First-principles data

compound & system & functional & remark & result \\
\hline
Ir on Cu's site in amorphous Cu50Ta50 & mean over sites & r2SCAN meta-GGA & not checked against measurements; a learned potential made the glass; only 2 sites gave a value; sites were chosen for an easy hop of the host's atom & vacancy binding energy, E_b, with a neighbouring Cu vacancy (positive if attractive) 0.09 eV; barrier to jump into a neighbouring Cu vacancy 1.00 eV \\
Si substituted at the Cu position in non-crystalline Cu₅₀Ta₅₀ & sample mean, one value per site & PBEsol on r2SCAN geometries & not checked against measurements; a learned potential made the glass; only 2 sites gave a value; sites were chosen for an easy hop of the host's atom & vacancy binding energy, E_b, with a neighbouring Cu vacancy (positive if attractive) 0.23 eV; barrier to jump into a neighbouring Cu vacancy 0.83 eV \\
Rh on Cu's site in amorphous Cu50Zr50 & mean over sites & RPBE on r2SCAN geometries & not checked against measurements; a learned potential made the glass; sites were chosen for an easy hop of the host's atom & vacancy binding energy, E_b, with a neighbouring Cu vacancy (positive if attractive) 0.13 eV \\
Ru substituted at the Cu position in non-crystalline Cu₅₀Zr₅₀ & sample mean, one value per site & RPBE on r2SCAN geometries & not checked against measurements; a learned potential made the glass; only 1 site gave a value; sites were chosen for an easy hop of the host's atom & vacancy binding energy, E_b, with a neighbouring Cu vacancy (positive if attractive) 0.13 eV \\